First-principles data

DFT-r2SCAN gives lithium metatantalate (R3c) (LiNbO3-type, (11-20)[1-100] shear, other stress components relaxed) (remark: past the first instability in r2SCAN) a true shear stress (at 17.5% shear strain) of 11.9 GPa, a true shear stress (at 18.4% shear strain) of 11.7 GPa, a true shear stress (at 19.2% shear strain) of 11.4 GPa and a true shear stress (at 21% shear strain) of 7.50 GPa.
PBE0-D3(BJ) predicts that gaseous BiH2(nPr) has a dipole moment of 0.91 D, a HOMO energy of -6.94 eV, a calculated HOMO-LUMO gap of 6.41 eV, a zero-point energy of 277.8 kJ/mol, a standard entropy at 298 K of 354 J/(mol K) and a harmonic wavenumber of the strongest infrared band of 1812 cm-1.
HSE06 + Boltzmann transport with a constant relaxation time gives HfCoAs (Pnma) (r2SCAN-relaxed structure, b < a < c) (remark: the same calculation in r2SCAN missed its lab check on Hall coefficients for a constant mean free path; its Fermi surface is small, so slight doping could change this greatly) an ordinary weak-field Hall coefficient at 295 K (negative if electron-like) (field along a) of -407 ×10⁻¹⁰ m³/C, an ordinary weak-field Hall coefficient at 295 K (negative if electron-like) (field along b) of -5.67 ×10⁻¹⁰ m³/C, an ordinary weak-field Hall coefficient at 295 K (negative if electron-like) (field along c) of 276 ×10⁻¹⁰ m³/C and an ordinary weak-field Hall coefficient at 295 K (negative if electron-like) (averaged over directions) of -45.5 ×10⁻¹⁰ m³/C.
r²SCAN ΔSCF predicts that an O atom (neighbours Ga at 1.88 Å (which has 4 O), Zn at 2.00 Å (4 O), In at 2.15 Å (6 O); 3.93 Å from the defect) at an O vacancy holding two H (charge 0; as two H on metals; the missing O was bonded to 1 Ga and 2 Zn; nearest metals Zn at 1.7 Å, Ga at 2.2 Å, Zn at 2.6 Å, Zn at 3.3 Å and Ga at 3.7 Å) in a-InGaZnO4 at a low density of 5.53 g/cm³ (remark: not checked against measurements; a learned potential made the glass; includes a lasting rearrangement of the glass) has a core-level O 1s binding-energy shift (relative to its element's mean in the defect-free film) of -0.48 eV.
transition-state theory on r²SCAN+rVV10 predicts that the reaction P=O + NH3 → P(NH2)-OH of one molecule with one P=O bond in BPSG oxide with atomic ratios B/Si = 3/14 and P/Si = 2/14 (simulation cell Si28B6P4O75) (at one 1.46 Å bond picked for a low product, with the attacked P bonded to 4 O, and the double bond's O to 1 P) (remark: not checked against measurements; the glass is a bond-switching model; other bonds change too; may be several orders of magnitude too high; includes the molecule's move from another atom, where it may react more easily; no tunnelling or back reaction) has a log10 of the rate constant in s⁻¹ (once the molecule is beside the bond, 25 °C) of -42.2.
ωB97X-D3(BJ) predicts that the gas-phase TS for protolytic formation of Al(HCOO)Cl2 from AlCl3 and HCOOH with release of HCl (singlet pathway) has a magnitude of the imaginary frequency of 149 cm-1 and a total Hirshfeld charge on the first reactant's atoms of 0.06 e.
scalar-relativistic r²SCAN gives an isolated system of one neutral sodium atom and one neutral rubidium atom (sign convention: + for a positive Rb end, state: lowest found) a dipole moment (0.2 Å apart) of -0.17 D, a dipole moment (0.25 Å apart) of 0.13 D, a dipole moment (0.3 Å apart) of 2.35 D, a dipole moment (0.35 Å apart) of 2.80 D, a dipole moment (0.4 Å apart) of 3.18 D and a dipole moment (0.45 Å apart) of 3.39 D.
HSE06 ΔSCF on r²SCAN geometries gives a Zn atom (neighbours O at 1.88, 1.95, 1.97 and 2.00 Å; nearest metal In at 3.03 Å) in amorphous In-Ga-Zn oxide (In:Ga:Zn = 2:1:1) (defect-free, quenched sample 4) (remark: not checked against measurements; a learned potential made the glass) a core-level Zn 2p binding-energy shift (relative to its element's mean in the defect-free film) of -0.48 eV.
LAK on r²SCAN geometries predicts that InGaZnO4 (R3m) with Sb on 11.1% of the In sites (1.4×10²¹ cm⁻³) (crystal with Ga and Zn in separate layers, periodic array of neutral dopants, at the undoped r2SCAN lattice, no spin-orbit coupling) (remark: not checked against measurements) has a calculated band gap of the undoped host of 1.981 eV and a calculated gap between the doped cell's filled and empty bands (at the sampled k-points) of 1.014 eV.
B2GP-PLYP-D3(BJ)//ωB97X-D3(BJ) gives the gas-phase dissociative ionization e⁻ + HfMeF2 → HfF2 + CH3⁺ + 2 e⁻ (remark: not checked against measurements; the spin-orbit correction may lower a closed shell slightly too much) a thermochemical threshold energy at 0 K of 12.75 eV.
rev-vdW-DF2 predicts that monomeric trimethylaluminum on bare Ti(0001) (adsorbed without dissociation, 0.84/nm²) (remark: the program warned about an electronic state; at best metastable, as a reacted form is lower in r2SCAN+rVV10) has a shortest bond from adsorbate Al to surface Ti of 2.70 Å.
ωB97M-V//ωB97X-D3(BJ) gives an intermediate of the gas-phase ligand exchange Mo(CH2CHCH2)Cp(CO)2 + Al(CH3)3 → Mo(CH2CHCH2)(CH3)(CO)2 + Al(CH3)2Cp (2S+1 = 1, both reactant-side and product-side bonds present) (remark: not checked against measurements) an enthalpy at 298 K relative to the separated reactants of 91.5 kJ/mol.
PBE0-D3(BJ) gives the gas-phase reaction BiCl3 → BiCl2 + Cl (remark: not checked against measurements) a bond dissociation enthalpy at 298 K of 300.4 kJ/mol and a reaction entropy at 298 K and 1 bar of 136 J/(mol K).
r²SCAN+rVV10 predicts that the reaction MoCl4* → MoCl3* + Cl* (further dissociation; following MoCl5 → MoCl4* + Cl*; the grafted Mo is bonded to four W of the surface) on bare W(110) surface (1.13 nm² surface cell) has a Bader charge of the reacting Mo atom at the transition state of 0.77 e and a Bader charge of the reacting Cl atom at the transition state of -0.63 e.
harmonic transition-state theory on optB88-vdW//rev-vdW-DF2 gives the reaction cyclo[CH2CH2CH2CH2CH2CH2]* → cyclo[CH2CH2CH2CH2CH2CH]* + H* on Ru(10-15) (remark: the same calculation in rev-vdW-DF2 missed its lab check on barriers) a log10 of the forward rate constant in s⁻¹ (200 °C) of 9.4, a log10 of the forward rate constant in s⁻¹ (300 °C) of 9.9, a log10 of the forward rate constant in s⁻¹ (400 °C) of 10.3, a log10 of the backward rate constant in s⁻¹ (300 °C, per site at unit coverages) of 6.9 and a log10 of the reaction probability per collision from the gas (300 °C) of 0.0.
harmonic transition-state theory on RPBE//rev-vdW-DF2 gives the dissociation step *Al(CH2CHCH2)(CH3)2 → *Al(CH2CHCH2)(CH3) + *CH3 on the (110) facet of CoAl terminated by both Al and Co (remark: a bond is so stretched that an adsorbate may be little more than its pieces; the path may not begin at the reactant's pose) a log10 of the forward rate constant in s⁻¹ (200 °C) of 6.4, a log10 of the forward rate constant in s⁻¹ (300 °C) of 7.3 and a log10 of the forward rate constant in s⁻¹ (400 °C) of 7.9.